Computed values

Compound	Space group	System	Method	Remark	Hole mass (harmonic mean over directions) [m_e]
alpha-Ge3N4	-	ε_biax = +2% in the (0001) plane, all other strains zero	LDA	doubtful	1.362
GeSc3SbS7	P3m1, No. 156	-	vdW-DF-cx	-	1.644